Computed values

Formula & Space group & Case & Theory & Remark & Result \\
\hline
an N vacancy near the interface of SiO2 on Si3N4 (model 2) & - & 4.9 Å into the amorphous Si3N4 from interface 2, at a site bonded to 3 Si, Fermi level at the VBM of amorphous Si3N4, against N2 molecules & HISS & one site in one model; not checked against measurements & formation energy (q = +1) 0.98 eV; formation energy (q = -1) 6.76 eV \\
amorphous 4:1:1 indium-gallium-zinc oxide & - & O atom (bonded to 3 In and 1 Zn; 2.77 Å from the defect) at an O vacancy (charge +2; the missing O was bonded to 2 In, 1 Ga and 1 Zn; nearest metals Zn at 2.2 Å, Ga at 2.3 Å, In at 2.5 Å, In at 2.5 Å and Ga at 3.2 Å) & LAK on r²SCAN geometries & such values missed their lab check; a learned potential made the glass; includes a lasting rearrangement of the glass & ¹⁷O quadrupole coupling constant (C_Q) 3.33 MHz \\
N out-diffusion at the Al-terminated γ-TiAl(110) surface & - & indices of the four-atom cell, the most weakly bound atom of an adsorbed layer of 4.4 N atoms/nm² (3 per cell), with the others left on the surface, from its most stable site up to 2.15 Å deep to that on the surface & BEEF-vdW on rescaled rev-vdW-DF2 geometries & not checked against measurements; the shallow and deep sites lie at nearly one depth & ZPE-uncorrected overall barrier 1.68 eV \\
SiGe (F-43m) with Zn replacing 1.56% of the Ge atoms (3.7×10²⁰ cm⁻³) & - & ordered alloy, periodic array of neutral dopants, at the undoped r2SCAN lattice, no spin-orbit coupling & r2SCAN & not checked against measurements & doping-induced valence band edge shift (aligned at the host cores) 0.173 eV; valence-band-edge spectral weight after doping 81 %; Zn character of the VBM 5.8 %; CBM energy of the doped crystal relative to the pristine CBM, after alignment at the host cores 0.042 eV; spectral weight P$_{Km}$(k) of the conduction band edge state 99 %; Zn character of the CBM 0.4 % \\
amorphous In-Ga-Zn oxide (In:Ga:Zn = 2:2:1) & - & O atom (of a hydroxyl; neighbours In at 2.17 Å (which has 5 O), In at 2.28 Å (6 O); H at 0.970 Å; 0.97 Å from the defect) at interstitial H (charge -1; as a hydroxyl; nearest metals In at 2.6 Å, Ga at 2.7 Å, In at 2.8 Å, Ga at 2.8 Å and In at 2.8 Å) & HSE06 on r²SCAN geometries & such values missed their lab check; a learned potential made the glass; metals trap two of the electrons, and in HSE06 such forms are almost never as stable as charge +1; includes a lasting rearrangement of the glass; the sign means little, as η is near 1 & ¹⁷O quadrupole coupling constant (C_Q) -6.61 MHz; quadrupole asymmetry parameter η 0.95 \\
H$_{2}$O$_{2}$* dissociating to OOH* + H* on Rh(111) at 2.5 Me-amd/nm² & - & 1.57 nm² cell, Me-amd: N,N'-dimethylacetamidinate & optB88-vdW//rev-vdW-DF2 & the same calculation in rev-vdW-DF2 missed its lab check on clean surfaces' barriers; a reactant or product has no intact minimum & activation energy (E$_{a}$) relative to the adsorbed reactant state 0.52 eV \\
ordered Hf$_{0.5}$Zr$_{0.5}$O$_{2}$ & #7 & rhodium replacing hafnium, net spin 1 μB at charge -4 and 0 μB at charge -5, in a metastable form at charge -5 & HSE06 & it has rearranged away from the named sites; one charge is never the lowest (negative U) & ε(-4/-5) − E$_{v}$ 5.09 eV; E$_{c}$ − ε(-4/-5) 0.53 eV \\
Si-I & - & complex formed by gold on a lattice site and manganese in an interstitial position, charge 0, spin 2, about Cs symmetry, nucleus: Si with 4 Si at 2.33 to 2.36 Å, 4.83 Å from the atom with the most spin, mean of 2 alike & r²SCAN on HSE06 geometries & sensitive to the k-mesh; the isotropic part lacks core polarization & A$_{iso}$(²⁹Si) -9.32 MHz; A$_{dip}$(²⁹Si) (A∥ = A$_{iso}$ + 2A_dip) -0.84 MHz \\
dissociation of C$_{2}$H$_{6}$* into C$_{2}$H$_{5}$* and H* on the Si-terminated HfSi(210) surface (lattice parameters b < c < a) & - & - & harmonic transition-state theory on RPBE//rev-vdW-DF2 & - & log10 of the rate constant of the forward reaction in s⁻¹ at 200 °C 0.1; log10 of the rate constant of the forward reaction in s⁻¹ at 300 °C 2.2; log10 of the rate constant of the forward reaction in s⁻¹ at 400 °C 3.7; log10 k$_{b}$ (s⁻¹ per site, unit coverages) at 300 °C 9.9; common logarithm of the reaction probability per molecule striking the surface from the gas at 300 °C -13.5 \\
amorphous Zr2Al2O7 & - & one Kr atom, at one cell's lowest site, centred 1.76 Å from the nearest atom of the undisturbed glass, closest contact Kr to O 2.67 Å & r²SCAN+rVV10 & not checked against measurements; a learned potential made the glass; bonds of the glass change & energy of solution from the gas phase (negative if energetically favourable) 3.76 eV; ZPE correction to the solution energy 0.03 eV \\
Ga-Zn-O in the amorphous phase (Ga:Zn at. ratio 2:1) & - & Zn atom (neighbours O at 1.96, 2.01, 2.11, 2.15 and 2.30 Å; nearest metal Ga at 2.86 Å; 4.2 Å from the defect) at an O vacancy holding one H (charge 0; as H on metal; the missing O was bonded to 2 Ga and 1 Zn; nearest metals Ga at 1.8 Å, Ga at 1.9 Å, Zn at 3.3 Å, Ga at 3.3 Å and Ga at 3.3 Å) & r2SCAN & a learned potential made the glass; the structure isn't a minimum in HSE06; it may ionize in a larger cell; this form is never the stable one in HSE06 & s-orbital spin population in the atom's PAW sphere 0.003 electrons; p spin population ρ$_{p}$ inside the atom's PAW sphere 0.001 electrons; on-site d spin population (PAW sphere) 0.000 electrons \\
the reaction Mo(acac)3* → Mo(acac)2* + acac* on Mo(110) precovered with 8.0 CO per nm² & - & 1.75 nm² cell, acac: acetylacetonate & harmonic transition-state theory on r²SCAN+rVV10//rev-vdW-DF2 & the same calculation in rev-vdW-DF2 missed its lab check on clean surfaces' barriers; a lower path may have been missed; any barrier to entering the layer is left out; may be too fast, as any rise to the separated fragments isn't counted & log10 of the reactive sticking coefficient at 300 °C, neglecting site blocking by the layer 0.0 \\
cubic ordered ZnSe$_{0.25}$S$_{0.75}$ & #215 & ruthenium replacing zinc, an ordered alloy & r²SCAN with HSE06 band edges & less sure for a partly filled d or f shell; the host's gap may be too narrow & ε(+2/+1) − E$_{v}$ 0.66 eV; E$_{c}$ − ε(+2/+1) 2.37 eV; ε(+1/0) − E$_{v}$ 1.29 eV; E$_{c}$ − ε(+1/0) 1.74 eV; ε(0/-1) − E$_{v}$ 2.07 eV; E$_{c}$ − ε(0/-1) 0.96 eV \\
C2H5 adsorbed on Ru(0001) precovered with 1.3 dmbd per nm² & - & 1.59 nm² cell, dmbd: 2,3-dimethylbutadiene & rev-vdW-DF2 & this method missed its lab check on clean surfaces & formation energy referenced to gas-phase CH$_{4}$ and H$_{2}$ 0.91 eV \\
the third intermediate in the aqueous cleavage of the Si-Sb bond of SiF3-SbH2 (a cluster model of antimony-doped silicon) by OH⁻ & - & 3 further explicit waters, etchant at 1 mol/L, associative path; at this point: with the bond broken and a new group on the center & B3LYP-D4/C-PCM & - & interatomic distance r(Si-Sb) for the bond to the departing group 4.323 Å; new-bond length d(Si–O) 1.558 Å; bond angle between the newly attached and departing groups 82 ° \\
amorphous 2:3:1 indium-gallium-zinc oxide & - & 20 O atoms (those within 4 Å of the defect) at an O vacancy with one H 4.2 Å away (charge -1; as H on metal; the missing O was bonded to 2 In and 2 Ga; the metals nearest to the vacant site are In at 1.6 Å, Zn at 1.8 Å, Ga at 1.9 Å, Ga at 3.1 Å and Ga at 3.6 Å) & r2SCAN & not checked against measurements; a learned potential made the glass; it may ionize in a larger cell; metals trap two of the electrons, and in HSE06 such forms are almost never as stable as charge +1; without the cell's charged background, about 0.2 eV higher per unit of positive charge & average initial-state O 1s core-level binding energy shift relative to the same atoms in the defect-free structure -0.08 eV \\
clean C54-TiSi$_{2}$(001) & - & Co atom (bonded to 5 C, and to Si of the surface; one of 2 alike) of intact adsorbed dicobalt hexacarbonyl tert-butylacetylene, coverage 0.64 per nm² & r²SCAN ΔSCF on r²SCAN+rVV10 geometries & not checked against measurements; the thin slab distorts; the surface is metastable, as it has a lower form; partly dissociated, with a bond stretched by over 18%; less sure for a transition metal in a compound & core-level Co 2p3/2 binding-energy shift (relative to Co bonded to 5 C and Co in gaseous CCTBA, after adding the adsorbate-free surface's work function) -3.86 eV; initial-state part of the Co 2p3/2 shift (relative to Co bonded to 5 C and Co in gaseous CCTBA, after adding the adsorbate-free surface's work function) -1.43 eV; final-state (screening) part of the Co 2p3/2 shift (relative to Co bonded to 5 C and Co in gaseous CCTBA, after adding the adsorbate-free surface's work function) -2.43 eV \\
zinc blende ZnSe & - & hydrogen in an interstitial position, charge +1 & PBEsol (partly with r²SCAN force constants) + T-matrix & not checked against measurements; the defect's scattering is probably a little low; a charged defect's resonance can depend on the cell's size; rough, as an atom is too loosely held to be harmonic & lowest frequency of resonant phonon scattering, identified from phase shifts, sharp or broad 1.3 THz \\
the reaction SiH3CH3* → CH3* + SiH3* on Co/Si-terminated CoSi(100) precovered with 3.2 Me-amd per nm² & - & 1.56 nm² cell, Me-amd: N,N'-dimethylacetamidinate & harmonic transition-state theory on optB88-vdW//rev-vdW-DF2 & the same calculation in rev-vdW-DF2 missed its lab check on clean surfaces' barriers; it may split as it lands; the layer has a lower arrangement that the search missed & log10 of the rate constant of the forward reaction in s⁻¹ at 200 °C -1.8; log10 of the rate constant of the forward reaction in s⁻¹ at 300 °C 0.7; log10 of the rate constant of the forward reaction in s⁻¹ at 400 °C 2.5 \\
amorphous As2Se3 & - & reaction As-As + H2 → As-H + H-As of one molecule with one As-As bond, at one 2.54 Å bond picked for a low product, with the attacked As bonded to 2 Se and 1 As, and the leaving As to 2 Se and 1 As at angles of 84° and 114° to the bond & PBE0-D3(BJ) on r²SCAN+rVV10 geometries & not checked against measurements; a learned potential made the glass & initial-state energy (molecule next to the bond) referenced to the free gas and the bare glass 0.00 eV \\
fluorinated monoclinic ZrO$_{2}$($\bar{1}$11) surface at a F coverage of 18.0 nm⁻² & - & ligand transfer F* + In(CH3)3 → CH3* + InF(CH3)2, which hands CH3 to a top Zr atom (originally bonded to 5 F and 3 O), 1.33 nm² cell & r²SCAN+rVV10 & the starting site has a lower form; the surface is metastable, as it has a lower form & zero-point energy correction to the activation barrier, relative to the adsorbed state 0.04 eV; zero-point energy correction to the transition-state energy, relative to the separated reactants 0.07 eV; ZPE contribution to the adsorption energy of the unreacted adsorbed state 0.03 eV; difference in zero-point vibrational energy between the separated products and the separated reactants 0.01 eV \\
4H-SiC & P63mc & vacancy of Si next to interstitial F, 4H polytype, charge -3, on the Si site with 4 C at 1.88 to 1.89 Å & r2SCAN & - & atoms-in-molecules (AIM) charge of one carbon atom 1.4 Å from the defect's center -1.49 e; C Bader charge averaged over 2 atoms located 2.5 Å from the center of the defect -2.62 e; atoms-in-molecules (AIM) charge of one carbon atom 2.6 Å from the defect's center -2.62 e; Si Bader charge averaged over 2 atoms located 2.6 Å from the center of the defect 2.74 e; atoms-in-molecules (AIM) charge of one silicon atom 2.7 Å from the defect's center 2.72 e; atoms-in-molecules (AIM) charge of one carbon atom 3.1 Å from the defect's center -2.71 e \\
P42/nmc tetragonal HfO$_{2}$:(La,H), La on 6.25% of cation sites, H on 3.12% of anion sites & - & stress-free, one quasi-random Hf30La2O62H2 cell & r²SCAN+rVV10 & not checked against measurements; the tetragonal cell is distorted, and is tetragonal only on average & Hill average of the bulk modulus, K$_{H}$ 180 GPa; shear modulus (Voigt–Reuss–Hill average) 47 GPa \\
MFM capacitor at V = 0 (film: Pca21 Hf$_{0.5}$Zr$_{0.5}$O$_{2}$ (001), both electrodes: NbN (111) with N termination) & - & 8 cation planes thick, ordered alloy, rock-salt NbN strained to fit the film, abrupt single-domain model, polarization counted from cubic fluorite & LDA on r²SCAN+rVV10 geometries & the same calculation in HSE06 missed its lab check; an electrode reconstructed & hole Schottky barrier height with polarization pointing toward the interface 0.75 eV \\